Simulation summary

When BaCl2 (Pnma) (-3.6% biaxial strain in the (001) plane, other dimensions held) is calculated with PET-OMAD-S+D3(BJ) (machine-learned potential), the elastic strain energy is 19.76 meV/atom and the average in-plane stress (tensile positive) is -3.561 GPa.